Relaxed structures from a DFT study of Sc on Zn's site in ZnO (P63mc)

They can include metastable forms and reference structures, such as a clean host or a free molecule. Learned potentials proposed many of the starting structures, and made any amorphous part.

A periodic cell (O70ScZn69, charge +1), relaxed in HSE06:
140
Lattice="0 11.2562 -5.221 8.1234 -8.4421 -5.221 -8.1234 -8.4421 -5.221" pbc="T T T"
O -0.016 -9.371 -13.685
O 0.002 -3.752 -13.685
Zn -0.023 -7.451 -13.053
Zn -1.626 -4.679 -13.056
Zn 1.624 -4.685 -13.057
Zn -3.24 -1.876 -13.061
Zn 0.001 -1.88 -13.05
Zn 3.248 -1.88 -13.05
O 0.004 -13.126 -11.08
O -1.614 -10.319 -11.077
O 1.625 -10.318 -11.107
O -3.239 -7.511 -11.072
O 0.005 -7.511 -11.077
O 3.243 -7.511 -11.077
O -1.619 -4.694 -11.07
O 1.624 -4.696 -11.075
O -3.236 -1.879 -11.068
O 0.006 -1.881 -11.07
O 3.243 -1.881 -11.07
O -1.621 0.939 -11.069
O 1.625 0.936 -11.061
O 4.87 0.94 -11.069
O -4.87 0.952 -11.071
Zn -4.837 -0.916 -10.499
Zn -6.499 1.886 -10.453
Zn -3.237 1.889 -10.453
Zn 6.486 1.889 -10.453
Zn -0.003 -15.01 -10.447
Zn -1.627 -12.197 -10.443
Zn 1.624 -12.225 -10.418
Zn -0.026 -9.363 -10.414
Zn -1.624 -6.565 -10.442
Zn 1.624 -6.561 -10.437
Zn -3.239 -3.757 -10.45
Zn 0.005 -3.754 -10.442
Zn 3.244 -3.754 -10.442
Zn -1.608 -0.935 -10.449
Zn 1.624 -0.94 -10.439
Zn 4.857 -0.935 -10.449
Zn 0.003 1.879 -10.441
Zn 3.246 1.879 -10.441
O -1.617 -12.193 -8.461
O 1.624 -12.189 -8.459
O -3.241 -9.385 -8.462
O 0.006 -9.378 -8.454
O 3.243 -9.378 -8.454
O -4.872 -6.583 -8.468
O -1.62 -6.566 -8.459
O 1.624 -6.565 -8.457
O 4.869 -6.566 -8.459
O -6.499 -3.771 -8.464
O 0.001 -3.753 -8.457
O 3.248 -3.753 -8.457
O -3.255 -3.749 -8.458
O 6.503 -3.749 -8.459
O -4.858 -0.929 -8.464
O -1.611 -0.933 -8.462
O 1.624 -0.938 -8.455
O 4.86 -0.933 -8.462
O -6.499 1.867 -8.462
O -3.238 1.885 -8.466
O 0.002 1.878 -8.456
O 3.247 1.878 -8.456
O 6.487 1.885 -8.466
O -4.876 4.69 -8.464
O -1.626 4.694 -8.459
O 4.875 4.694 -8.459
O 1.624 4.698 -8.432
Sc -6.499 -1.877 -7.879
Zn -4.871 -10.31 -7.844
Zn -1.621 -10.322 -7.829
Zn 1.625 -10.318 -7.816
Zn 4.87 -10.322 -7.829
Zn -3.239 -7.513 -7.838
Zn 0.004 -7.498 -7.821
Zn 3.245 -7.497 -7.821
Zn -4.84 -4.738 -7.835
Zn -1.616 -4.692 -7.831
Zn 1.624 -4.69 -7.823
Zn 4.865 -4.692 -7.831
Zn -3.193 -1.883 -7.832
Zn 0.01 -1.881 -7.828
Zn 3.239 -1.881 -7.828
Zn 6.442 -1.883 -7.832
Zn -1.617 0.943 -7.835
Zn 1.624 0.937 -7.837
Zn 4.866 0.943 -7.835
Zn -4.851 0.991 -7.832
Zn -3.249 3.763 -7.835
Zn -0.007 3.751 -7.841
Zn 3.256 3.751 -7.84
Zn -1.635 6.566 -7.841
Zn 1.624 6.569 -7.809
O -6.499 -7.497 -5.853
O -3.248 -7.496 -5.854
O 6.496 -7.496 -5.854
O -4.879 -4.684 -5.858
O -3.261 -1.877 -5.856
O -1.635 0.931 -5.851
O 0.004 -7.501 -5.839
O 3.245 -7.5 -5.839
O -1.625 -4.685 -5.845
O 1.624 -4.69 -5.836
O 4.874 -4.685 -5.845
O -0.004 -1.882 -5.842
O 3.252 -1.882 -5.842
O 1.624 0.933 -5.85
O -3.256 3.749 -5.85
O -0.011 3.743 -5.846
O 3.26 3.743 -5.846
O -1.639 6.563 -5.847
O 1.624 6.567 -5.778
O -0.005 9.394 -5.85
Zn 1.624 4.647 -5.279
Zn -0.038 7.526 -5.278
Zn -4.872 -6.568 -5.226
Zn -1.623 -6.562 -5.225
Zn 1.624 -6.562 -5.205
Zn 4.872 -6.562 -5.224
Zn -3.247 -3.755 -5.222
Zn 0.002 -3.755 -5.209
Zn 3.247 -3.755 -5.209
Zn -4.849 -0.921 -5.193
Zn -1.624 -0.942 -5.224
Zn 1.624 -0.943 -5.227
Zn 4.873 -0.942 -5.224
Zn -3.251 1.877 -5.221
Zn -0.005 1.859 -5.235
Zn 3.254 1.859 -5.235
Zn -1.636 4.685 -5.229
O -3.257 -3.751 -3.24
O 0.002 -3.755 -3.214
O 3.247 -3.755 -3.214
O -1.633 -0.943 -3.241
O 1.624 -0.942 -3.24
O -0.003 1.859 -3.247
Zn -0.004 -1.868 -2.622
Zn -1.636 0.929 -2.618
Zn 1.624 0.928 -2.617
Zn -0.035 3.704 -2.614

A periodic cell (O70ScZn69, charge +1), relaxed in DD-r2SCAN (23.1% exact exchange):
140
Lattice="0 11.1744 -5.1763 8.0644 -8.3808 -5.1763 -8.0644 -8.3808 -5.1763" pbc="T T T"
O -0.027 -9.296 -13.574
O 0.002 -3.724 -13.57
Zn -3.215 -1.862 -12.953
Zn -0.025 -7.395 -12.945
Zn 1.612 -4.652 -12.95
Zn -1.614 -4.644 -12.947
Zn 0.002 -1.866 -12.942
Zn 3.223 -1.866 -12.942
O 0.004 -13.029 -10.988
O -1.601 -10.244 -10.984
O 1.612 -10.243 -11.015
O -3.214 -7.457 -10.979
O 0.006 -7.457 -10.984
O 3.219 -7.457 -10.985
O -1.605 -4.66 -10.977
O 1.612 -4.662 -10.982
O -3.21 -1.866 -10.975
O 0.006 -1.868 -10.977
O 3.218 -1.868 -10.977
O -4.835 0.948 -10.979
O -1.609 0.933 -10.975
O 1.612 0.929 -10.966
O 4.833 0.933 -10.975
Zn -0.003 -14.9 -10.362
Zn -1.615 -12.108 -10.357
Zn -1.61 -6.518 -10.356
Zn 1.612 -6.514 -10.351
Zn -3.213 -3.731 -10.364
Zn 0.006 -3.727 -10.355
Zn 3.219 -3.727 -10.355
Zn -4.797 -0.906 -10.414
Zn -1.594 -0.928 -10.363
Zn 1.612 -0.933 -10.352
Zn 4.819 -0.928 -10.363
Zn -6.452 1.875 -10.368
Zn -3.213 1.877 -10.368
Zn 0.003 1.866 -10.354
Zn 3.222 1.866 -10.354
Zn 6.438 1.877 -10.368
Zn 1.612 -12.134 -10.333
Zn -0.023 -9.296 -10.328
O -1.605 -12.104 -8.391
O 1.612 -12.099 -8.387
O -3.216 -9.318 -8.391
O 0.006 -9.309 -8.382
O 3.218 -9.309 -8.382
O -4.836 -6.539 -8.399
O -1.608 -6.518 -8.387
O 1.612 -6.517 -8.386
O 4.832 -6.518 -8.387
O -6.452 -3.756 -8.398
O -3.232 -3.722 -8.387
O 0.001 -3.726 -8.385
O 3.223 -3.726 -8.385
O 6.456 -3.722 -8.387
O -4.813 -0.916 -8.398
O -1.597 -0.925 -8.392
O 1.612 -0.931 -8.383
O 4.821 -0.925 -8.392
O -6.452 1.853 -8.392
O -3.213 1.874 -8.396
O 0.002 1.866 -8.385
O 3.222 1.866 -8.385
O 6.437 1.874 -8.396
O -4.842 4.657 -8.394
O -1.615 4.661 -8.389
O 1.612 4.666 -8.356
O 4.84 4.661 -8.388
Zn -4.835 -10.234 -7.781
Zn -1.608 -10.247 -7.765
Zn 1.612 -10.243 -7.75
Zn 4.833 -10.247 -7.765
Zn -3.214 -7.459 -7.776
Zn 0.004 -7.443 -7.756
Zn 3.22 -7.442 -7.756
Zn -4.805 -4.707 -7.773
Zn -1.605 -4.657 -7.767
Zn 1.612 -4.656 -7.757
Zn 4.829 -4.658 -7.767
Sc -6.452 -1.863 -7.827
Zn -3.168 -1.868 -7.769
Zn 0.011 -1.868 -7.763
Zn 3.214 -1.868 -7.763
Zn 6.393 -1.868 -7.769
Zn -1.605 0.937 -7.772
Zn 1.612 0.93 -7.773
Zn 4.83 0.937 -7.772
Zn -4.814 0.986 -7.769
Zn -3.226 3.737 -7.771
Zn -0.009 3.724 -7.777
Zn 3.234 3.724 -7.777
Zn -1.625 6.519 -7.777
Zn 1.612 6.522 -7.735
O -6.452 -7.441 -5.806
O -3.224 -7.439 -5.807
O 0.004 -7.445 -5.788
O 3.221 -7.445 -5.788
O 6.448 -7.439 -5.807
O 1.612 -4.656 -5.786
O -4.844 -4.649 -5.811
O -1.613 -4.649 -5.796
O 4.837 -4.649 -5.796
O -3.239 -1.863 -5.808
O -0.004 -1.869 -5.792
O 3.229 -1.869 -5.792
O -1.626 0.924 -5.803
O 1.612 0.926 -5.802
O -3.235 3.721 -5.801
O -0.014 3.714 -5.798
O 3.239 3.714 -5.798
O -1.63 6.515 -5.799
O -0.006 9.329 -5.802
O 1.612 6.52 -5.718
Zn -4.837 -6.519 -5.186
Zn -1.611 -6.513 -5.184
Zn 1.612 -6.513 -5.159
Zn 4.836 -6.513 -5.183
Zn -3.225 -3.727 -5.181
Zn 0.002 -3.728 -5.164
Zn 3.222 -3.728 -5.164
Zn -4.816 -0.915 -5.152
Zn -1.615 -0.936 -5.184
Zn 1.612 -0.936 -5.186
Zn 4.839 -0.936 -5.184
Zn -0.007 1.843 -5.195
Zn 3.232 1.843 -5.195
Zn -3.23 1.863 -5.179
Zn 1.612 4.608 -5.239
Zn -1.626 4.65 -5.188
Zn -0.043 7.475 -5.238
O -3.235 -3.724 -3.214
O 0.003 -3.728 -3.184
O 3.222 -3.728 -3.184
O -1.624 -0.937 -3.215
O 1.612 -0.936 -3.214
O -0.005 1.842 -3.222
Zn -0.005 -1.853 -2.604
Zn -1.626 0.922 -2.6
Zn 1.612 0.921 -2.599
Zn -0.035 3.674 -2.597
